formula & symmetry & case & theory & remark & result \\
\hline
chalcopyrite CuGaTe$_2$ & - & Ag at the Cu position (Ag$_\text{Cu}$), substituted fraction x = 1/10 & r²SCAN & - & unit-cell parameter a 6.057 Å; lattice constant c 12.06 Å; average of the 4 shortest interatomic distances from the doping site 2.742 Å; volume change per atom 1.198 % \\
Sr2AuZn4Sn3 & C222 & Co substituting for Zn (site 2 of 3), 1 in 12 & r²SCAN & - & unit-cell parameter a 6.354 Å; lattice parameter b 6.341 Å; lattice constant c 11.36 Å; average of the 4 shortest interatomic distances from the doping site 2.635 Å; volume change per atom -0.689 % \\
CdCl$_6$KSb & P312, No. 149 & (11$\bar{2}$0) facet, 13.7 Å thin film & GGA-PBEsol & - & CBM depth below vacuum 3.41 eV \\
Ag$_3$Au$_2$ & Immm, No. 71 & (001) facet, 21.5 Å thin film & GGA-PBEsol & - & γ$_{surf}$ 1.13 J/m2 \\
TiMn2S6 & C2/m & - & r2SCAN+rVV10 & - & calculated band gap E$_g$ 0.15 eV \\
PtCu6 & I4/mmm & (001) surface, 11.4 Å film & r²SCAN & - & calculated band gap E$_g$ 0.00 eV \\
Ga$_4$Rh$_5$Ta & P4/mmm, No. 123 & - & HSE & - & N(E) within ~0.2 eV of E$_F$ 0.231 states/eV per atom \\
FrRb3Te2 & P-4m2 & - & r2SCAN+rVV10 & - & calculated largest E$_g$ near the Fermi energy 1.872 eV; calculated highest occupied to lowest unoccupied eigenvalue gap 1.872 eV \\
FeNb$_2$V$_3$ & R$\bar{3}$m, No. 166 & Mo at the Fe position (Mo$_\text{Fe}$), substituted fraction x = 1/4 & HSE & - & N(E) within ~0.4 eV of E$_F$ 0.444 states/eV per atom \\
Ca6RuO8 & I4/mmm & - & LDA & doubtful: the average over energy may be far from the value at the Fermi level itself, and can even change the other way & N(E) within ~0.4 eV of E$_F$ 0.279 states/eV per atom; spin polarization near the Fermi level -84.37 % \\
ordered In$_{0.25}$Al$_{0.75}$P$_{0.25}$Sb$_{0.75}$ & Pmm2, No. 25 & neutral Sb vacancy (V$_\text{Sb}$) (site 3 of 3), pure-element reservoirs, 32-atom supercell & SCAN+rVV10 & doubtful: it includes the strain energy of another functional's geometry & E$_{form}$ 3.71 eV \\
BaMg2SbBi & P3m1 & Sn substituting for Sb, 1 in 9 & r²SCAN & - & calculated largest E$_g$ near the Fermi energy 1.031 eV; calculated highest occupied to lowest unoccupied eigenvalue gap 0.000 eV \\